DFT results

* K2GeSi6O15 in P-1, temperature: 300: Boltzmann equation in r²SCAN r²SCAN-calculated mean κ_ph at 300 K 2.21 W/mK, 300 K lattice thermal conductivity (LTC) in the lowest-κ direction from r2SCAN Boltzmann transport calculations 1.95 W/mK, anisotropy factor κ_lat(max)/κ_lat(min) at T = 300 K from the BTE with the r2SCAN meta-GGA 1.31, mean relative phonon linewidth at 300 K (BTE, r2SCAN) 4.00 %, wave-like tunneling fraction of the lattice thermal conductivity at 300 K from the Boltzmann transport equation with r2SCAN 29.00 %